Calculated properties

| Compound | Symmetry | Case | Functional | Result |
|---|---|---|---|---|
| SiC | P63mc | Ti on Si's site at the C core of the basal 90° Shockley partial, 4H polytype, Burgers vector 1/3⟨1-100⟩, line along ⟨11-20⟩, glide plane (0001), core structure: glide set, with the single-period reconstruction, one defect per 12.3 Å of line | DFT (r2SCAN) | Ti nearest-neighbour distance at the dislocation core (q = 0) 1.93 Å; Loewdin partial charge of the titanium atom at the dislocation core, for overall defect charge 0 1.12 e; distance from the dislocation core center to the most stable site, q = 0 1.6 Å; percentage excess in Voronoi volume, in the pristine core, at its preferred site in charge state 0 2.7 % |
| silicon (Si) | Fd-3m | Ti_Si at the extrinsic Frank partial, Burgers vector 1/3⟨111⟩, line along ⟨110⟩, fault plane (111), core structure: 5/7 ring, with every atom fourfold, one defect per 15.4 Å of line | DFT (r2SCAN) | shortest interatomic distance from Ti in the bulk crystal (charge state 0) 2.5 Å; Löwdin charge of Ti in the bulk, charge state 0 0.92 e; relaxation volume Ω_rel in the bulk for charge state 0 9.2 Å^3 |